Computed values

r2SCAN+rVV10 predicts that the (311) surface plane of sulvanite-type Cu3TaTe4 (remark: may be polar) has an E_surf of 0.72 J/m².

RPBE gives the (001) surface of Pd19Tl5 (Pmm2) a RPBE molecular adsorption energy of H2O of -0.11 eV.

r2SCAN+rVV10 gives NaSc6RuI12 (#148) a net spin moment of 0.00 μB per atom.

DFT-r2SCAN gives Ta2V4O13 (#12) an E_f of -2.76 eV/atom.

DFT-r2SCAN gives W9Si18N36F (P3m1) a net spin moment of 0.00 μB per atom.

the study of doping limits (r2SCAN, against HSE06's band edges) gives Cu2MoO4 (#70) an n-type doping limit below the CBM of 1.26 eV, a p-type doping limit above the VBM of -0.09 eV and a doping limit (lesser of n-type and p-type) of -0.09 eV.

DFT-HSE06 predicts that Zr3Al4C6 (#166) has a calculated VBM–CBM gap of 0.00 eV.

DFT-PBEsol gives Li24NiZn7P4 (#156) a mean atomic volume of 13.5 Å³/atom.